Computed values

crystal	space group	theory	volume per atom [Å³/atom]
orthorhombic In₂Te (indium telluride)	Cmcm, no. 63	r2SCAN+SOC	30.7
monoclinic Rb₄In₄Po₃Te	Cm, no. 8	PBEsol	40.2
tetragonal NiPdAuZn₃ intermetallic	I4/mmm, no. 139	HSE06	14.0
tetragonal TiCr₅Si₂ (titanium chromium silicide)	P4̄m2, no. 115	PBEsol	11.6
Pt2AuCu	R-3m	r²SCAN	15.0
tetragonal TaFe₄Al₃ intermetallic	P4/mmm, no. 123	PBEsol	12.1
Ca2Mg2Ag5Au3In4	Cm	r²SCAN	20.3
triclinic Ag₄Hg₂Ge₂Te₃SSe₄	P1, no. 1	PBEsol	27.2
triclinic In₆CP₂	P1̄, no. 2	PBEsol	21.1
monoclinic Co₄Fe₄Pd₃PtNi₄	C2/m, no. 12	PET-OMat-S (machine-learned potential)	12.4
orthorhombic Cu₂GeSSe₂	Imm2, no. 44	PET-MAD-S 1.6 (machine-learned potential)	20.5
monoclinic Al₅GaPAs₂Sb₃	Cm, no. 8	r²SCAN	25.5